Relaxed structures from a DFT study of Ga on Si's site near the interface of Si3N4 on the polar faces of Al0.25Ga0.75N

They can include metastable forms and reference structures, such as a clean host or a free molecule. Learned potentials proposed many of the starting structures, and made any amorphous part.

A periodic cell (Al20Ga56H21N146Si49, charge +1), relaxed in r2SCAN:
292
Lattice="11.4786 0 0 -0.4415 11.4701 0 -0.3003 -0.2072 23.7841" pbc="T T T"
H 7.329 10.26 0.033
N 10.251 1.14 0.53
N 0.083 6.554 0.534
N 9.213 4.338 0.699
N 7.055 1.92 0.777
N 3.922 2.623 0.802
N 6.113 4.954 0.757
N 10.604 9.624 0.831
N 4.37 11.052 0.79
N 0.808 3.443 0.85
N 3.144 5.743 0.923
N 8.339 7.309 0.931
N 5.282 7.99 0.923
N 2.163 8.846 0.86
N 1.684 0.362 0.959
N 7.51 10.367 1.019
Ga 8.795 2.443 1.281
Ga 10.178 7.798 1.332
Al 9.292 10.907 1.34
Al 0.453 1.617 1.395
Ga 5.75 3.119 1.414
Ga 2.642 4.029 1.435
Ga 11.004 4.807 1.403
Ga 7.869 5.517 1.442
Ga 1.834 6.993 1.364
Al 0.879 10.133 1.429
Ga 6.597 0.231 1.456
Ga 3.399 0.841 1.469
Al 4.796 6.218 1.451
Ga 3.936 9.283 1.503
Ga 7.027 8.578 1.558
N 0.391 1.717 3.295
N 8.822 2.482 3.273
N 10.998 4.808 3.311
N 10.134 7.808 3.293
N 0.887 10.045 3.336
N 9.258 10.903 3.25
N 6.562 0.179 3.39
N 3.521 0.923 3.4
N 5.697 3.286 3.359
N 2.613 4.018 3.388
N 7.851 5.512 3.365
N 4.851 6.297 3.369
N 1.767 7.077 3.362
N 3.927 9.295 3.424
N 6.976 8.583 3.462
Ga 1.712 0.409 3.942
Al 3.068 5.797 3.922
Ga 10.576 9.614 3.942
Ga 10.127 1.208 3.961
Ga 7.031 1.986 3.955
Ga 3.934 2.726 3.996
Ga 0.839 3.488 3.97
Ga 9.232 4.26 3.958
Al 6.114 5.029 3.976
Ga -0.002 6.578 3.989
Ga 8.363 7.311 3.977
Al 5.242 8.05 4.017
Al 2.163 8.825 3.995
Ga 7.487 10.402 3.986
Ga 4.376 11.114 4.046
N 3.009 5.838 5.847
N 1.708 0.452 5.907
N 10.112 1.221 5.909
N 7.005 1.953 5.915
N 3.91 2.746 5.934
N 0.788 3.539 5.923
N 9.268 4.295 5.905
N 6.121 5.038 5.859
N -0.017 6.552 5.939
N 8.353 7.353 5.912
N 5.205 8.124 5.894
N 2.177 8.845 5.896
N 10.552 9.643 5.891
N 7.439 10.449 5.932
N 4.385 11.124 5.993
Al 6.563 0.21 6.538
Ga 8.779 2.499 6.524
Ga 5.684 3.258 6.536
Ga 2.579 4.049 6.52
Al 10.995 4.803 6.526
Ga 7.889 5.556 6.497
Ga 4.785 6.317 6.514
Al 1.728 7.094 6.491
Ga 10.127 7.867 6.539
Ga 6.992 8.636 6.503
Al 3.902 9.361 6.522
Ga 3.466 0.961 6.567
Ga 0.398 1.734 6.568
Ga 0.845 10.137 6.56
Ga 9.229 10.91 6.553
N 6.54 0.235 8.439
N 10.987 4.817 8.424
N 7.829 5.578 8.43
N 1.714 7.123 8.38
N 6.948 8.643 8.445
N 3.913 9.349 8.411
N 3.419 1.024 8.529
N 0.416 1.718 8.54
N 8.759 2.525 8.466
N 5.632 3.306 8.49
N 2.602 4.029 8.478
N 4.824 6.341 8.473
N 10.105 7.93 8.483
N 0.845 10.212 8.536
N 9.219 10.933 8.503
Ga 9.195 4.34 9.037
Al 6.11 5.061 9.035
Ga -0.044 6.629 9.045
Ga 8.314 7.382 9.023
Al 5.221 8.123 9.018
Ga 4.308 11.154 9.047
Ga 10.084 1.256 9.12
Ga 6.98 2.021 9.092
Al 3.894 2.787 9.083
Ga 0.828 3.542 9.126
Ga 3.008 5.843 9.067
Ga 2.147 8.878 9.123
Ga 7.433 10.425 9.076
Al 1.715 0.475 9.177
Ga 10.559 9.711 9.204
N 6.12 5.058 10.923
N 8.328 7.428 10.935
N 5.198 8.156 10.904
N 3.882 2.824 10.983
N 9.169 4.368 10.962
N 2.936 5.895 11.007
N -0.038 6.694 10.975
N 7.428 10.45 11.033
N 4.247 11.094 10.988
N 1.684 0.498 11.121
N 10.051 1.338 11.066
N 7.019 2.026 11.068
N 0.781 3.54 11.122
N 2.157 8.85 11.098
N 10.547 9.797 11.233
Ga 10.938 4.918 11.539
Ga 4.762 6.339 11.479
Ga 6.462 0.197 11.559
Ga 3.485 1.025 11.649
Al 8.767 2.632 11.581
Ga 5.654 3.3 11.602
Ga 7.836 5.68 11.601
Ga 10.069 7.949 11.638
Ga 6.972 8.648 11.568
Al 3.905 9.321 11.602
Al 0.332 1.755 11.659
Ga 2.559 4.112 11.723
Al 1.652 7.115 11.699
Ga 9.112 11.068 11.762
Ga 0.926 10.157 11.897
H 3.894 1.275 13.244
H 0.209 1.573 13.236
N 6.05 0.004 13.376
N 8.912 3.02 13.386
N 4.954 6.221 13.359
N 10.738 5.285 13.466
N 8.018 5.856 13.533
N 9.935 7.899 13.546
N 6.94 8.38 13.466
N 2.836 4.41 13.595
N 1.36 7.204 13.587
N 3.997 8.775 13.553
N 5.489 3.269 13.683
N 8.96 0.046 13.815
H 6.449 3.53 13.938
H -0.084 4.605 13.883
Si 9.096 4.642 13.946
H 4.204 9.711 13.939
N 1.518 9.861 13.887
Si 5.422 7.709 14.006
Si 4.438 4.81 14.108
Si -0.265 6.916 14.146
Si 8.333 7.505 14.066
Si 5.482 1.411 14.265
H 0.378 2.706 14.261
Si 2.364 8.386 14.366
H 9.251 11.021 14.373
Si 8.763 1.778 14.539
Si 6.883 11.243 14.485
N 7.151 1.47 15.044
N 0.474 3.442 14.977
Si 2.07 4.021 15.068
Si 0.786 10.59 15.179
N 1.402 0.812 15.375
N 4.505 0.61 15.578
N 3.249 2.856 15.621
N 9.153 4.383 15.613
N 10.558 10.659 15.603
N 5.607 7.723 15.683
N 10.006 1.873 15.766
N 4.522 5.052 15.815
N 8.388 7.977 15.818
N 6.471 10.298 15.848
N -0.445 6.872 15.901
Si 2.912 1.28 16.017
Si 10.547 3.484 16.012
N 2.845 8.051 16.089
Si -0.211 0.831 16.155
H 9.017 5.179 16.22
N 1.854 5.326 16.251
Si 6.888 8.666 16.32
H 6.572 2.51 16.517
Si 4.483 3.549 16.609
Si 5.032 11.069 16.605
Si 9.765 7.675 16.817
N 1.147 9.971 16.816
Si 3.354 5.529 17.031
Si 0.408 5.788 17.021
Si 4.579 8.025 16.99
N 5.915 2.927 17.2
Si -0.485 10.244 17.235
N 4.049 9.748 17.279
N 11.045 4.186 17.466
Si 2.409 9.127 17.477
H 6.902 5.928 17.609
N 2.607 1.343 17.695
N -0.193 0.381 17.893
N 6.257 0.46 17.901
N 10.189 8.984 17.936
N 3.523 4.039 17.979
N 9.457 6.458 17.968
N 4.029 6.722 18.04
N 6.244 8.52 17.96
H 2.031 0.611 18.087
N 0.615 6.765 18.456
Si 5.934 1.948 18.594
Si 7.991 5.952 18.593
Si 2.818 2.686 18.701
Si 10.106 3.836 18.927
Ga 6.012 10.476 18.966
N 9.684 2.183 19.135
N 8.464 4.452 19.234
Si 10.615 6.463 19.281
N 2.158 8.776 19.284
Si 10.434 0.664 19.39
H 8.754 2.183 19.549
N 4.266 2.04 19.587
Si 6.497 8.035 19.625
Si 4.27 6.157 19.713
Si 10.186 9.28 19.695
Si 1.625 7.188 19.827
N 9.26 10.68 19.847
N 1.616 2.936 19.913
N -0.421 4.898 19.92
N 5.443 4.838 20.016
N 4.403 10.614 19.95
N 6.604 2.574 20.064
N 2.584 5.764 20.137
N 7.521 6.753 20.071
N 7.076 9.56 20.13
N 2.317 0.217 20.344
Si 7.179 4.2 20.311
N 4.919 7.71 20.348
N 9.944 7.7 20.25
Si 4.009 0.509 20.474
Si 1.238 4.563 20.494
Si 5.039 3.255 20.575
Si 1.787 9.953 20.577
N 0.092 9.754 20.716
Si 1.302 1.481 20.953
Si 4.465 9.232 21.022
N 11.14 0.909 21.099
H -0.267 10.585 21.193
N 0.757 7.233 21.437
Si 8.728 7.245 21.352
H 0.282 8.142 21.469
Si 7.373 9.953 21.752
N 2.997 9.602 21.903
N 8.433 0.15 22.137
N 7.375 4.302 22.055
N 4.245 0.835 22.173
N 4.568 3.493 22.192
N 0.842 4.705 22.196
N 9.6 5.898 22.208
N 8.216 8.561 22.279
N 5.564 9.914 22.268
N 1.783 2.176 22.445
N 10.151 2.938 22.418
H 5.406 6.029 22.379
Si 9.883 1.157 22.453
Si -0.109 6.121 22.508
H 7.693 0.623 22.676
Si 9.002 4.31 22.718
Si 5.777 4.669 22.799
Si 3.518 2.261 22.874
Si 0.443 3.233 22.915
Si 4.108 10.75 22.852
H 1.966 8.666 23.622
H 10.268 9.401 23.591
H 7.983 7.315 23.707
H 5.025 7.848 23.688

A periodic cell (Al20Ga56H21N146Si49, net moment 1 μB), relaxed in r2SCAN:
292
Lattice="11.4786 0 0 -0.4415 11.4701 0 -0.3003 -0.2072 23.7841" pbc="T T T"
N 10.208 1.216 0.498
N 0.073 6.612 0.54
N 9.192 4.405 0.695
N 7.005 1.969 0.758
N 3.87 2.69 0.821
N 6.083 5.004 0.752
N 10.567 9.683 0.824
N 4.204 11.121 0.843
N 0.778 3.516 0.864
N 3.109 5.791 0.947
N 8.306 7.369 0.879
N 2.109 8.885 0.921
N 7.453 10.414 0.853
N 1.622 0.428 1.003
N 5.226 8.035 0.956
Ga 6.492 0.247 1.33
Ga 8.741 2.493 1.252
Ga 10.154 7.855 1.307
Al 9.231 10.957 1.281
Al 0.401 1.686 1.397
Ga 5.706 3.166 1.404
Ga 10.976 4.872 1.409
Ga 7.834 5.57 1.43
Al 4.765 6.272 1.446
Ga 1.81 7.048 1.388
Al 0.837 10.186 1.44
Ga 3.334 0.916 1.517
Ga 2.611 4.083 1.455
Ga 6.971 8.646 1.494
Ga 3.886 9.332 1.538
N 9.204 10.939 3.203
N 6.517 0.198 3.313
N 0.343 1.764 3.3
N 8.78 2.517 3.251
N 10.963 4.846 3.318
N 10.098 7.839 3.272
N 3.472 0.971 3.441
N 5.661 3.316 3.354
N 2.579 4.053 3.407
N 7.819 5.55 3.352
N 4.822 6.322 3.375
N 1.734 7.106 3.389
N 6.95 8.62 3.415
N 0.842 10.085 3.354
N 3.887 9.325 3.462
Ga 1.664 0.448 3.946
Ga 10.079 1.238 3.938
Ga 6.988 1.994 3.911
Ga 9.195 4.289 3.944
Al 3.04 5.829 3.928
Ga 10.526 9.651 3.918
Ga 7.437 10.437 3.944
Ga 3.902 2.764 4.009
Ga 0.803 3.525 3.974
Al 6.084 5.055 3.967
Ga -0.039 6.613 3.988
Ga 8.325 7.35 3.953
Al 5.216 8.08 3.999
Al 2.124 8.859 4.004
Ga 4.344 11.148 4.03
N 1.678 0.466 5.913
N 10.082 1.23 5.892
N 6.976 1.955 5.888
N 3.888 2.76 5.946
N 0.765 3.551 5.928
N 9.241 4.303 5.894
N 6.1 5.044 5.853
N 2.989 5.848 5.854
N -0.046 6.565 5.94
N 8.325 7.366 5.894
N 5.188 8.133 5.885
N 2.148 8.859 5.906
N 10.516 9.657 5.874
N 7.408 10.462 5.903
N 4.363 11.138 5.986
Al 6.537 0.216 6.527
Ga 8.746 2.503 6.504
Ga 5.666 3.261 6.529
Ga 2.558 4.059 6.525
Al 10.968 4.81 6.518
Ga 7.865 5.566 6.485
Ga 4.768 6.326 6.506
Al 1.707 7.102 6.486
Ga 10.098 7.88 6.524
Ga 6.969 8.65 6.49
Al 3.883 9.371 6.51
Ga 9.194 10.919 6.535
Ga 3.443 0.968 6.562
Ga 0.368 1.744 6.56
Ga 0.813 10.148 6.55
N 6.525 0.223 8.431
N 10.972 4.801 8.414
N 7.814 5.566 8.421
N 1.706 7.109 8.376
N 6.934 8.636 8.436
N 3.906 9.341 8.405
N 3.408 1.008 8.528
N 0.399 1.707 8.534
N 8.74 2.51 8.451
N 5.622 3.291 8.488
N 2.593 4.015 8.483
N 4.815 6.328 8.467
N 10.089 7.922 8.468
N 0.828 10.201 8.527
N 9.197 10.922 8.489
Ga 9.18 4.322 9.021
Al 6.096 5.043 9.034
Ga -0.058 6.615 9.02
Ga 8.299 7.37 9.008
Al 5.21 8.107 9.012
Ga 10.068 1.242 9.107
Ga 6.966 2.002 9.092
Al 3.885 2.767 9.088
Ga 0.819 3.527 9.121
Ga 3.003 5.829 9.068
Ga 2.138 8.869 9.107
Ga 7.415 10.416 9.076
Ga 4.298 11.142 9.057
Al 1.704 0.462 9.169
Ga 10.542 9.701 9.188
N 9.166 4.327 10.945
N 6.112 5.019 10.925
N -0.041 6.658 10.944
N 8.323 7.395 10.919
N 5.196 8.118 10.899
N 3.884 2.781 10.988
N 2.943 5.862 11.009
N 7.417 10.421 11.036
N 4.25 11.064 11.004
N 1.68 0.469 11.108
N 10.046 1.304 11.054
N 7.016 1.985 11.068
N 0.787 3.506 11.117
N 2.159 8.823 11.079
N 10.541 9.768 11.213
Ga 10.939 4.881 11.514
Ga 4.764 6.303 11.505
Ga 6.455 0.164 11.599
Al 0.329 1.719 11.647
Al 8.764 2.592 11.571
Ga 5.653 3.252 11.614
Ga 7.836 5.638 11.58
Ga 10.074 7.914 11.605
Ga 6.968 8.613 11.558
Al 3.907 9.283 11.602
Ga 3.476 0.989 11.682
Ga 2.57 4.076 11.733
Al 1.649 7.084 11.664
Ga 9.109 11.033 11.756
Ga 0.925 10.127 11.878
H 0.202 1.509 13.222
H 3.839 1.179 13.282
N 6.066 -0.046 13.431
N 8.916 2.962 13.377
N 10.756 5.217 13.437
N 4.98 6.166 13.391
N 8.038 5.797 13.502
N 1.365 7.161 13.533
N 9.961 7.837 13.503
N 6.959 8.331 13.453
N 2.893 4.316 13.598
N 4.021 8.718 13.552
N 5.531 3.185 13.694
N 8.974 -0.006 13.818
N 1.542 9.836 13.841
H 6.498 3.436 13.931
H -0.059 4.543 13.854
Si 9.113 4.587 13.927
H 4.215 9.656 13.941
Si 8.361 7.445 14.022
Si 5.462 7.66 14.023
Si 4.489 4.726 14.122
Si -0.242 6.85 14.101
H 0.396 2.647 14.248
Si 2.353 8.339 14.322
Si 5.524 1.336 14.374
H 9.281 10.976 14.359
Si 8.79 1.725 14.539
Si 6.911 11.181 14.533
N 0.509 3.385 14.958
N 7.199 1.409 15.101
Si 2.127 3.912 15.062
Si 0.855 10.592 15.141
N 1.455 0.804 15.385
N 3.335 2.763 15.636
N 9.18 4.33 15.592
N 10.629 10.632 15.565
N 4.59 0.511 15.733
N 5.661 7.694 15.729
N 8.426 7.884 15.738
N 10.04 1.825 15.753
N 4.607 4.947 15.829
N -0.403 6.784 15.851
N 6.565 10.25 15.924
Si 10.578 3.437 15.995
N 2.761 7.992 16.009
Si -0.175 0.793 16.15
Si 2.973 1.207 16.081
H 9.03 5.111 16.217
N 1.912 5.211 16.23
Si 6.988 8.603 16.358
H 6.618 2.355 16.606
Si 4.558 3.449 16.648
Si 9.794 7.59 16.737
Si 4.342 7.926 16.733
N 1.248 10.004 16.788
Si 5.111 10.915 16.796
Si 3.399 5.414 17.024
Si 0.477 5.715 16.972
Si -0.398 10.196 17.183
N 5.946 2.758 17.28
N 4.168 9.569 17.334
N 11.065 4.126 17.454
Si 2.462 9.11 17.484
N 2.59 1.333 17.732
H 6.862 6.007 17.751
N 10.239 8.925 17.797
N -0.243 0.297 17.898
N 9.463 6.398 17.907
N 4.063 6.679 17.939
N 3.585 3.976 17.994
N 6.369 0.273 18.146
N 6.989 8.672 18.066
H 2.073 0.589 18.176
N 0.667 6.684 18.392
Si 5.983 1.823 18.712
Si 2.845 2.659 18.741
Si 8.018 6.007 18.659
Ga 7.18 10.479 18.72
Si 10.114 3.815 18.918
N 9.655 2.151 19.108
Si 10.665 6.395 19.179
N 2.116 8.736 19.202
N 8.477 4.475 19.263
Si 10.43 0.638 19.41
Si 10.243 9.207 19.509
N 4.307 2.024 19.622
H 8.768 2.188 19.611
Si 4.312 6.207 19.645
Si 6.571 8.088 19.638
N 9.007 10.581 19.694
Si 1.637 7.206 19.792
N 1.647 3.003 19.929
N -0.405 4.875 19.909
N 5.477 4.856 20.006
N 6.633 2.567 20.137
N 2.624 5.803 20.109
N 10.07 7.659 20.12
N 3.849 10.492 20.091
N 7.615 6.847 20.154
N 4.975 7.747 20.174
N 2.221 0.382 20.294
Si 7.193 4.197 20.331
N 0.097 9.903 20.31
N 6.614 9.692 20.445
Si 1.911 10.073 20.433
Si 1.279 4.617 20.486
Si 3.898 0.561 20.56
Si 5.053 3.277 20.583
Si 4.881 9.382 20.871
H -0.266 10.612 20.948
Si 1.246 1.57 20.958
N 11.101 0.938 21.081
Si 8.904 7.322 21.299
Si 8.102 10.169 21.272
N 0.798 7.302 21.423
H 0.358 8.223 21.434
N 8.552 0.312 21.963
N 7.383 4.361 22.068
N 8.658 8.811 22.067
N 4.154 0.852 22.241
N 4.555 3.521 22.194
N 0.882 4.792 22.193
N 9.646 5.977 22.209
N 2.229 9.877 22.187
Si 9.925 1.301 22.437
N 10.177 3.056 22.408
H 5.385 6.073 22.363
H 7.719 0.575 22.493
N 1.727 2.242 22.465
Si -0.06 6.204 22.509
N 4.806 9.532 22.519
Si 9.01 4.399 22.718
Si 5.76 4.716 22.791
Si 3.476 2.304 22.892
Si 0.448 3.338 22.928
Si 3.638 10.677 22.893
H 7.956 7.261 23.65
H 10.233 9.437 23.581
H 7.026 10.058 23.636
H 4.896 8.049 23.727
H 1.871 8.782 23.67

A periodic cell (Al20Ga56H21N146Si49, net moment 1 μB), relaxed in r2SCAN:
292
Lattice="11.4786 0 0 -0.4415 11.4701 0 -0.3003 -0.2072 23.7841" pbc="T T T"
N 10.252 1.195 0.52
N 0.1 6.578 0.54
N 9.219 4.371 0.697
N 7.042 1.943 0.766
N 3.911 2.649 0.81
N 6.112 4.971 0.757
N 10.598 9.653 0.822
N 4.275 11.078 0.818
N 0.821 3.48 0.855
N 3.142 5.766 0.937
N 8.332 7.341 0.882
N 5.262 8.006 0.939
N 2.147 8.864 0.868
N 7.505 10.392 0.867
N 1.663 0.393 0.97
Ga 8.784 2.466 1.256
Ga 10.179 7.828 1.306
Al 9.275 10.935 1.285
Ga 6.569 0.224 1.359
Al 0.442 1.654 1.396
Ga 5.74 3.135 1.409
Ga 2.644 4.053 1.445
Ga 11.007 4.835 1.401
Ga 7.865 5.542 1.429
Al 4.796 6.238 1.447
Ga 1.833 7.016 1.377
Al 0.862 10.158 1.418
Ga 3.37 0.877 1.495
Ga 7.014 8.629 1.493
Ga 3.917 9.297 1.522
N 9.234 10.923 3.21
N 6.546 0.182 3.326
N 0.377 1.74 3.297
N 8.807 2.501 3.257
N 10.989 4.825 3.311
N 10.12 7.821 3.273
N 0.872 10.062 3.333
N 3.502 0.946 3.42
N 5.685 3.299 3.357
N 2.605 4.036 3.398
N 7.841 5.533 3.352
N 4.845 6.309 3.37
N 1.757 7.092 3.373
N 6.971 8.605 3.413
N 3.91 9.307 3.439
Ga 1.693 0.425 3.941
Ga 10.108 1.223 3.94
Ga 7.017 1.984 3.921
Ga 9.22 4.275 3.945
Al 3.061 5.814 3.924
Ga 10.553 9.633 3.915
Ga 3.924 2.745 4.002
Ga 0.829 3.506 3.971
Al 6.107 5.041 3.968
Ga -0.017 6.595 3.983
Ga 8.347 7.334 3.954
Al 5.24 8.066 3.998
Al 2.147 8.841 3.998
Ga 7.469 10.419 3.952
Ga 4.369 11.13 4.028
N 3 5.846 5.849
N 1.692 0.459 5.906
N 10.097 1.227 5.893
N 6.991 1.953 5.893
N 3.899 2.755 5.939
N 0.776 3.548 5.924
N 9.254 4.302 5.895
N 6.112 5.042 5.853
N -0.033 6.561 5.935
N 8.337 7.362 5.894
N 5.199 8.131 5.88
N 2.162 8.853 5.898
N 10.534 9.652 5.872
N 7.424 10.457 5.907
N 4.376 11.132 5.98
Al 6.551 0.214 6.527
Ga 8.761 2.502 6.508
Ga 5.677 3.261 6.529
Ga 2.569 4.057 6.521
Al 10.979 4.809 6.52
Ga 7.877 5.565 6.489
Ga 4.778 6.325 6.508
Al 1.716 7.1 6.488
Ga 10.11 7.877 6.527
Ga 6.981 8.646 6.494
Al 3.893 9.367 6.511
Ga 9.211 10.916 6.538
Ga 3.455 0.964 6.559
Ga 0.382 1.74 6.56
Ga 0.826 10.143 6.553
N 6.528 0.232 8.43
N 10.971 4.814 8.417
N 7.814 5.577 8.423
N 1.701 7.12 8.377
N 6.935 8.643 8.437
N 3.904 9.348 8.402
N 3.408 1.019 8.521
N 0.401 1.716 8.532
N 8.743 2.522 8.453
N 5.622 3.304 8.485
N 2.591 4.027 8.478
N 4.814 6.34 8.467
N 10.088 7.93 8.471
N 0.829 10.208 8.528
N 9.202 10.93 8.491
Ga 9.178 4.336 9.031
Al 6.095 5.058 9.038
Ga -0.061 6.627 9.036
Ga 8.299 7.38 9.02
Al 5.208 8.12 9.017
Ga 4.297 11.151 9.049
Ga 10.068 1.252 9.111
Ga 6.966 2.016 9.09
Al 3.883 2.781 9.081
Ga 0.815 3.539 9.121
Ga 2.999 5.842 9.069
Ga 2.137 8.878 9.115
Ga 7.418 10.423 9.076
Al 1.702 0.472 9.168
Ga 10.542 9.708 9.199
N 6.101 5.048 10.928
N 8.311 7.418 10.931
N 5.184 8.146 10.902
N 3.871 2.808 10.977
N 9.151 4.354 10.955
N 2.927 5.888 11.007
N -0.06 6.683 10.961
N 7.412 10.439 11.032
N 4.237 11.084 10.989
N 1.669 0.487 11.104
N 10.034 1.326 11.057
N 7.006 2.012 11.064
N 0.769 3.528 11.115
N 2.147 8.843 11.088
N 10.53 9.786 11.225
Ga 10.922 4.905 11.53
Ga 4.75 6.334 11.503
Ga 6.448 0.186 11.576
Al 0.319 1.739 11.648
Al 8.752 2.618 11.58
Ga 5.639 3.282 11.607
Ga 7.82 5.669 11.605
Ga 10.05 7.939 11.64
Ga 6.955 8.635 11.573
Al 3.894 9.31 11.609
Ga 3.467 1.012 11.662
Ga 2.552 4.099 11.723
Al 1.632 7.107 11.683
Ga 9.096 11.056 11.767
Ga 0.912 10.149 11.889
H 3.831 1.226 13.249
H 0.196 1.53 13.221
N 6.046 -0.016 13.395
N 8.898 2.994 13.386
N 10.72 5.257 13.449
N 4.95 6.215 13.386
N 8.003 5.839 13.533
N 9.915 7.879 13.546
N 6.929 8.371 13.468
N 2.843 4.371 13.586
N 1.328 7.196 13.554
N 3.987 8.758 13.564
N 5.49 3.234 13.683
N 8.95 0.019 13.818
H 6.452 3.493 13.933
H -0.1 4.58 13.871
Si 9.079 4.622 13.945
H 4.177 9.698 13.949
N 1.504 9.867 13.857
Si 5.43 7.705 14.042
Si 4.436 4.784 14.11
Si -0.282 6.887 14.126
Si 8.312 7.493 14.083
H 0.357 2.671 14.249
Si 5.496 1.38 14.313
Si 2.324 8.372 14.343
H 9.249 11.001 14.371
Si 8.756 1.75 14.542
Si 6.878 11.198 14.513
N 0.462 3.417 14.952
N 7.155 1.439 15.069
Si 2.074 3.964 15.05
Si 0.79 10.613 15.151
N 1.389 0.827 15.393
N 4.517 0.571 15.619
N 3.269 2.817 15.62
N 9.143 4.354 15.607
N 10.564 10.65 15.584
N 5.622 7.725 15.742
N 9.997 1.845 15.772
N 4.535 5.014 15.813
N 8.359 7.945 15.822
N -0.455 6.811 15.873
N 6.479 10.269 15.882
Si 2.919 1.252 16.037
Si 10.539 3.456 16.002
N 2.743 8.012 16.035
Si -0.229 0.806 16.186
H 8.989 5.126 16.243
N 1.86 5.25 16.228
H 6.589 2.462 16.545
Si 6.899 8.662 16.466
Si 4.503 3.511 16.61
Si 5.041 11.005 16.66
Si 9.751 7.616 16.782
Si 4.34 7.972 16.781
N 1.178 10.008 16.784
Si 3.347 5.471 17.024
Si 0.429 5.735 16.979
N 5.927 2.885 17.218
Si -0.465 10.202 17.198
N 4.098 9.669 17.293
N 11.034 4.135 17.463
Si 2.418 9.149 17.456
N 2.598 1.33 17.709
H 6.843 6.009 17.774
N 11.226 0.299 17.93
N 9.432 6.402 17.93
N 10.232 8.922 17.856
N 6.247 0.409 17.972
N 3.545 4.008 17.981
N 4.02 6.714 17.976
H 2.052 0.589 18.125
N 6.601 8.678 18.166
N 0.644 6.697 18.405
Si 5.936 1.911 18.621
Si 2.833 2.666 18.712
Si 7.987 6.014 18.692
Si 10.094 3.79 18.935
Ga 5.973 10.422 19.064
N 9.647 2.133 19.157
Si 10.644 6.374 19.194
N 2.125 8.771 19.223
N 8.47 4.474 19.272
Si 10.39 0.596 19.445
N 4.276 2.027 19.605
H 8.71 2.151 19.556
Si 10.219 9.196 19.581
Si 4.275 6.169 19.667
Si 1.623 7.187 19.79
Si 6.509 8.091 19.802
N 9.157 10.548 19.822
N 1.642 2.949 19.917
N -0.407 4.85 19.91
N 5.458 4.844 20.011
N 4.319 10.578 20.004
N 6.609 2.563 20.083
N 2.592 5.768 20.101
N 10.06 7.621 20.141
N 7.586 6.831 20.203
N 2.295 0.25 20.316
Si 7.19 4.177 20.331
N 4.87 7.688 20.334
Si 3.986 0.497 20.497
Si 1.263 4.572 20.478
N 0.061 9.797 20.531
Si 1.745 9.978 20.491
Si 5.042 3.262 20.572
N 6.747 9.619 20.585
Si 1.301 1.505 20.945
N 11.166 0.92 21.096
Si 4.342 9.184 21.065
H -0.31 10.588 21.062
Si 8.914 7.307 21.342
Si 8.219 10.149 21.26
N 0.799 7.264 21.432
H 0.3 8.156 21.441
N 2.782 9.591 21.872
N 8.62 0.291 21.986
N 7.399 4.307 22.07
N 8.748 8.783 22.135
N 4.189 0.817 22.202
N 4.582 3.486 22.196
N 0.904 4.748 22.189
N 9.661 5.93 22.22
Si 9.975 1.272 22.443
N 1.781 2.2 22.446
N 10.212 3.023 22.42
H 5.417 6.03 22.371
H 7.786 0.53 22.521
Si -0.05 6.154 22.508
N 5.202 9.632 22.493
Si 9.034 4.356 22.716
Si 5.789 4.673 22.797
Si 3.511 2.269 22.881
Si 0.483 3.291 22.917
Si 3.88 10.702 22.873
H 1.942 8.679 23.626
H 10.205 9.384 23.578
H 7.06 10.04 23.648
H 7.99 7.259 23.653
H 4.988 7.938 23.706
